{"compound": "hexagonal La₂O₃", "system": "Sb_La defect, charge -1, spin 1/2, about Cs symmetry, nucleus: Sb with 3 O at 2.04 to 2.17 Å, part of the defect and with the most spin", "method": "r²SCAN on HSE06 geometries", "remark": "this charge is never the stable one; the isotropic part lacks core polarization; in a test radical the isotropic part was over 25% off the all-electron value", "isotropic ¹²¹Sb hyperfine coupling a [MHz]": 116, "axial ¹²¹Sb hyperfine coupling b (A∥ = a + 2b) [MHz]": 384}
{"compound": "4H-SiC(0001̄) terminated by one H per top-layer C atom, after adsorption of 6.1 O nm⁻²", "system": "0.98 nm² surface cell", "method": "r²SCAN+rVV10", "remark": "a rebuilt layer, which a real surface needn't reach; from a provisional projection; on the hexagonally stacked one of this polytype's two terraces; this coverage is unstable against its neighbours, or a lower structure was missed", "mean O-Si ICOHP (added O bonded to 1 C and 1 Si) [eV]": -8.82, "mean O-Si bond order ICOBI (added O bonded to 1 C and 1 Si)": 0.76, "mean O-C ICOHP (added O bonded to 1 C and 1 Si) [eV]": -11.12, "mean O-C bond order ICOBI (added O bonded to 1 C and 1 Si)": 0.93}
{"compound": "gas-phase dissociation BMe2(OPh) → BMe(OPh) + CH3", "method": "CCSD(T)//ωB97X-D3(BJ)", "remark": "not checked against measurements", "bond dissociation energy at 0 K [eV]": 4.44}
{"compound": "InP", "system": "Fᵢ defect, defect charge of -1", "method": "PBEsol (partly with r²SCAN force constants) + T-matrix", "remark": "not checked against measurements; the defect's scattering is probably a little low; a charged defect's resonance can depend on the cell's size", "lowest resonant phonon-scattering frequency (sharp or broad, from the scattering phase shifts) [THz]": 2.9}
{"compound": "the aqueous oxidation of the Ge-H bond of GeH3-H by H2O2 with HF", "system": "3 further explicit waters, etchant at 1 mol/L, its parts already together, one-step oxidation", "method": "ωB97M-V/C-PCM//B3LYP-D4", "remark": "this method missed its lab check; the change with temperature is unreliable; B3LYP-D4 and ωB97M-V disagree, so the saddle may be misplaced; probably too high, as this functional overestimates saddles with a long O-O bond; ωB97M-V's barriers for Ge and SiGe are far above those from measured etch rates", "log10 of the Eyring rate per bond in s⁻¹ (80 °C, 1 mol/L of preassociated etchant)": -12.2}
{"compound": "amorphous Si₃N₄ model with F and NH, rearranged, after 6.9 HF per square nanometre have adsorbed", "system": "1.16 nm² surface cell", "method": "r²SCAN+rVV10", "remark": "a rebuilt layer, which a real surface needn't reach; one patch of a glass that a learned potential made", "mean Bader charge before the modification (lifted surface Si bonded to 2 F of the added atoms) [e]": 3.24, "mean Bader charge after the modification (lifted surface Si bonded to 2 F of the added atoms) [e]": 3.35, "mean length of the intact back bonds to N before the modification (lifted surface Si bonded to 2 F of the added atoms) [Å]": 1.745, "mean length of the intact back bonds to N after the modification (lifted surface Si bonded to 2 F of the added atoms) [Å]": 1.685}
{"compound": "Ru(0001) surface with a monolayer of hydrogen adsorbed at fcc hollow sites", "system": "C atom (bonded to 2 H, N and C; one of 2 alike) of intact adsorbed SiH3(NEt2), surface coverage 0.99 nm⁻²", "method": "RPBE ΔSCF on r²SCAN+rVV10 geometries", "remark": "not checked against measurements", "core-level C 1s binding-energy shift (relative to C bonded to 2 H, N and C in gaseous SiH3(NEt2), after adding the adsorbate-free surface's work function) [eV]": -0.92}
{"compound": "B diffusing along the Rh(111)/TiN(111) CSL interface (Ti termination)", "system": "16:13 surface unit cells, twist angle 13.9°, in-plane strain in TiN of -0.4% and -0.4%", "method": "r2SCAN", "remark": "this method missed its lab check; an idealized interface", "segregation energy from its most stable site in bulk Rh (negative if bound) [eV]": -0.28}
{"compound": "pristine platinum (111) substrate", "system": "C atom (in C6H5CoO; bonded to H, 2 C and Co; one of 5 alike) of the adsorbed product of the step CoCp(CO)2 → Co(C5H5)(CO)* + CO*, surface coverage 0.94 nm⁻²", "method": "PBEsol ΔSCF on r²SCAN+rVV10 geometries", "remark": "its lab check passed, but had no case like this; not fully relaxed in its magnetic state; the product may have lower forms", "core-level C 1s binding energy (from the Fermi level, calibrated to one measured line) [eV]": 284.13}
{"compound": "elementary step HCOOH* → COOH* + H* on CH₂CHCH₂-covered Rh(211) with 2.8 preadsorbed CH₂CHCH₂ per nm²", "system": "surface cell area 1.07 nm²", "method": "rev-vdW-DF2", "remark": "this method missed its lab check on clean surfaces' barriers; the layer rearranges into a higher form than its reference, and a lower one may exist", "activation barrier from the adsorbed reactant [eV]": 0.28, "reverse activation barrier from the separately adsorbed products [eV]": 0.93, "energy of the transition state less that on the clean surface, both relative to the gas [eV]": 0.54}
{"compound": "wurtzite AlN", "space_group": "P63mc", "system": "Ga on Al's site next to a vacancy of Al, net spin 3 μB at charge 0 and 2 μB at charge -1", "method": "DD-r²SCAN", "remark": "the carrier changes its orbital on the way; from an extrapolated curve; such barriers missed their lab check, and real ones can be far lower", "classical capture barrier from the configuration-coordinate curves (hole capture at charge -1) [eV]": 2.27}
{"compound": "aqueous Si–N cleavage in a silicon nitride cluster model (ring SiF₂NH(SiH₂NH)₃, site SiF₂-NH, etchant H₃PO₄)", "system": "second alternative to the lowest reaction path found, via an associative mechanism, 3 extra explicit waters, c(etchant) = 1 mol/L", "method": "ωB97M-V/C-PCM//B3LYP-D4", "remark": "this method missed its lab check; ωB97M-V's Si-N barriers are far below those from measured etch rates", "Gibbs energy barrier at 25 °C (largest rise from the reactants or any minimum reached first) [kJ/mol]": 67.4}
{"compound": "Si/Ti-terminated C54-TiSi₂(131) with one Si atom 0.5 Å below the surface replaced by Ir", "system": "Ir relaxes to an off-site position, axes chosen so that a < b < c", "method": "r²SCAN+rVV10 on rescaled rev-vdW-DF2 geometries", "remark": "the same calculation in rev-vdW-DF2 missed its lab check on pure metals; metastable, as a structure with a displaced host atom lies lower", "substitution energy (Ir taken from solid Ir, Si returned to solid Si) [eV]": -0.33, "segregation energy (from the like site 4.6 Å deep, negative if this site is favored) [eV]": -1.37}
{"compound": "single Mg adatom on Cl-terminated Si(111) (one Cl per surface Si atom)", "method": "PBEsol", "remark": "the same calculation in r2SCAN+rVV10 missed its lab check on metal adatoms; the adatom is metastable, as it's lower once it enters or rearranges the surface", "adsorption energy from the free atom (negative if bound) [eV]": -1.228}
{"compound": "O vacancy with added H near the amorphous ZrO₂/amorphous Al₂O₃ interface", "system": "1.8 Å deep in a-ZrO₂, measured from interface 1", "method": "HSE06", "remark": "one site in one model; not checked against measurements", "binding energy (positive if bound) relative to interstitial H 5.8 Å into the amorphous ZrO2 (Fermi level at the CBM of amorphous ZrO2) [eV]": -0.17}
{"compound": "GaAs", "system": "(As_Ga + Mg_Ga) complex, charge +1, atom: Mg with 4 As at 2.52 to 2.59 Å, part of the defect", "method": "HSE06 ΔSCF on r²SCAN geometries", "remark": "such values missed their lab check, which had only other elements; one k-point can split like atoms by about 0.3 eV; the frozen core may make Mg's shifts 10 to 20% too large", "core-level Mg 2p binding-energy shift (relative to Mg on Ga's site at charge -1) [eV]": 0.55}